r2SCAN predicts that interstitial N at the coincidence interface of C54 TiSi2(001) with N-terminated TiN(111) (one solute atom per 1.38 nm², matched at 7:19 surface cells, rotated by 4.2°, TiN strained by -3.1% and -3.6%, with a the shortest axis and c the longest) (remark: not checked against measurements; an idealized interface, with no sites tried inside the TiN; may depend strongly on the coverage; the host has moments that may be an artifact; the conductor would break within itself first; the fracture surfaces are metastable) has a free-surface segregation energy from an interstitial site in bulk TiSi2 (negative if bound) (solute on the TiSi2 fracture surface) of -2.76 eV.